At the DFT-r2SCAN level, HfZr2Ni4As4 (space group Pm) shows a closest Ni–As contact distance of 2.35 Å, a closest Zr–As contact distance of 2.61 Å and a closest Hf–As contact distance of 2.73 Å.
According to DFT-r2SCAN, Au$_4$AlSn$_5$ intermetallic (space group C2/m) has an ε$_2$ at 3 eV excluding the intraband (Drude) term of 11 and an ε$_2$ at 5 eV excluding the intraband (Drude) term of 4.0.
According to DFT-r2SCAN, the calcium magnesium ruthenium germanide CaMgRu$_2$Ge$_2$ (space group P4mm) has an average atomic basin volume of calcium from Bader analysis of 14.0 Å^3, an average atomic basin volume of magnesium from Bader analysis of 7.8 Å^3, an average atomic basin volume of ruthenium from Bader analysis of 20.2 Å^3 and an average atomic basin volume of germanium from Bader analysis of 25.7 Å^3.
At the DFT-r2SCAN level, Mo2As3 (space group C2/m) shows a single-crystal elastic constant C44 of 86.7 GPa, a single-crystal elastic constant C55 of 96.3 GPa, a single-crystal elastic constant C66 of 109 GPa, a single-crystal elastic constant C15 of 29.5 GPa, a single-crystal elastic constant C25 of -9.1 GPa and a single-crystal elastic constant C35 of -17.7 GPa.